First-principles data

formula	symmetry	case	theory	result
monoclinic In3 Ni2 Sn3 Sr2	C2	-	HSEsol	D(E) averaged from about 0.4 eV below to about 0.4 eV above EF 0.325 states/eV per atom; formation energy referenced to the I4mm phases of SrNiSn₃ and SrNiIn₃ -20.40 meV/atom
tetragonal ordered In₀.₅Ga₀.₅Sb₀.₇₅As₀.₂₅	P4mm	-	r²SCAN	D(E) averaged from about 0.4 eV below to about 0.4 eV above EF 0.353 states/eV per atom; frequency of the highest optical mode at Γ in the computed cell 205.8 1/cm
tetragonal Au3 Cu1 Mn2	P4/mmm	-	DFT-LDA	D(E) averaged from about 0.4 eV below to about 0.4 eV above EF 0.629 states/eV per atom; maximum site-projected spin moment 3.531 μ_B
rhombohedral Co2 Cu3 Ni1 Sn6	R-3	P = 12 GPa	r²SCAN	D(E) averaged from about 0.4 eV below to about 0.4 eV above EF 0.469 states/eV per atom
orthorhombic ordered Ba₀.₅Ca₀.₅ZnGe	Imm2	-	optB88-vdW	D(E) averaged from about 0.4 eV below to about 0.4 eV above EF 0.289 states/eV per atom
trigonal N6 W5 Zr1	P-3m1	-	HSE	D(E) averaged from about 0.4 eV below to about 0.4 eV above EF 0.409 states/eV per atom
orthorhombic Ca1 Ga2 Pd1 Sn1	Fmm2	-	r²SCAN	D(E) averaged from about 0.4 eV below to about 0.4 eV above EF 0.323 states/eV per atom
trigonal S4 Se4 Sn3 Ta1	P3m1	-	DFT-LDA	D(E) averaged from about 0.4 eV below to about 0.4 eV above EF 0.258 states/eV per atom